{"formula": "MoHCp2 adsorbed on Mo(321)", "xc": "rev-vdW-DF2", "remark": "some starts fell apart, so it may be short-lived", "q_Bader(ads) [e]": -1.89, "Δφ on adsorption at 1.67 nm² per adsorbate [eV]": -0.62, "maximum harmonic vibrational wavenumber of the adsorbate [cm⁻¹]": 3130}
{"formula": "Ta(NtBu)(NEt2)3 adsorbed on TiN(111), with a full layer of O in the places of the next N, and H on one O in three", "case": "coverage 0.62 per nm², intact", "xc": "r²SCAN+rVV10", "remark": "an idealized termination; at best metastable, as a reacted form is lower in r2SCAN+rVV10", "total Bader charge summed over the adsorbate atoms, net of nuclear charge [e]": 0.13, "adsorption-induced work function change [eV]": -0.22}
{"formula": "Pt(MeCp)Me3 adsorbed on hydroxylated α-Al2O3(0001), with 15.3 bridging OH per nm²", "case": "coverage 0.73 per nm², intact", "xc": "r²SCAN+rVV10", "total Bader charge summed over the adsorbate atoms, net of nuclear charge [e]": 0.00, "adsorption-induced vacuum level shift [eV]": 0.03}
{"formula": "Mo(PF₃)₅ on Si-terminated tetragonal MoSi₂(112) with 15.7 preadsorbed Si atoms/nm²", "case": "slab area 1.65 × 10⁻¹⁴ cm² per cell", "xc": "rev-vdW-DF2", "remark": "the surface itself rearranges; the layer rearranges into a lower form than its reference; the search may have missed a lower arrangement of the layer; the layer is metastable", "q_Bader(ads) [e]": -0.42, "work function change upon adsorption, ΔΦ [eV]": 0.76, "maximum harmonic vibrational wavenumber of the adsorbate [cm⁻¹]": 876}
{"formula": "EtSH adsorbed on Si0.5Ge0.5(100)-(2×1), with one Cl on each dimer atom", "case": "molecularly adsorbed at 0.82 per nm²", "xc": "r²SCAN+rVV10", "remark": "one random arrangement of the alloy", "total Bader charge summed over the adsorbate atoms, net of nuclear charge [e]": 0.01, "adsorption-induced vacuum level shift [eV]": 0.25}
{"formula": "SiClF adsorbed on the Co/Si-terminated CoSi₂(110) surface", "xc": "rev-vdW-DF2", "q_Bader(ads) [e]": 0.05, "Δφ on adsorption at 1.21 nm² per adsorbate [eV]": 0.24, "maximum harmonic vibrational wavenumber of the adsorbate [cm⁻¹]": 824}
{"formula": "CF₃ on α-quartz SiO₂(0001) with 9.7 geminal silanols per nm²", "case": "molecularly adsorbed at 0.70 per nm²", "xc": "r²SCAN+rVV10", "total Bader charge summed over the adsorbate atoms, net of nuclear charge [e]": -0.01, "adsorption-induced vacuum level shift [eV]": -0.09, "absolute value of the Hirshfeld magnetic moment on the adsorbate [μ_B]": 0.99}
{"formula": "HBr adsorbed on Cl-terminated Si(100)-(2×1) with one Cl per dimer atom", "case": "molecularly adsorbed at 0.85 per nm²", "xc": "r²SCAN+rVV10", "total Bader charge summed over the adsorbate atoms, net of nuclear charge [e]": 0.00, "adsorption-induced vacuum level shift [eV]": 0.21}
{"formula": "adsorbate cyclo[CH₂CH₂CH₂CH₂CH] on a NiAl(110) slab with Al and Ni both in the terminating layer", "xc": "rev-vdW-DF2", "q_Bader(ads) [e]": -0.64, "Δφ on adsorption at 0.94 nm² per adsorbate [eV]": -0.29, "maximum harmonic vibrational wavenumber of the adsorbate [cm⁻¹]": 2988}
{"formula": "SiI₂CH₂CHCH₂ on Si-terminated MnP-type RhSi(011), axes b < a < c", "xc": "rev-vdW-DF2", "remark": "some starts fell apart, so it may be short-lived", "q_Bader(ads) [e]": -0.98, "Δφ on adsorption at 1.58 nm² per adsorbate [eV]": -0.24, "maximum harmonic vibrational wavenumber of the adsorbate [cm⁻¹]": 2971}
{"formula": "atomic H adsorbed on Ir(111) precovered with 7.8 O per nm²", "case": "1.03 nm² cell", "xc": "rev-vdW-DF2", "q_Bader(ads) [e]": -0.04, "work function change upon adsorption, ΔΦ [eV]": 0.04, "maximum harmonic vibrational wavenumber of the adsorbate [cm⁻¹]": 2118}
{"formula": "B₂H₆ adsorbed on Cl-terminated Ge(100)-(2×1) with one Cl per dimer atom", "case": "molecularly adsorbed at 0.78 per nm²", "xc": "r²SCAN+rVV10", "total Bader charge summed over the adsorbate atoms, net of nuclear charge [e]": 0.00, "adsorption-induced vacuum level shift [eV]": -0.02}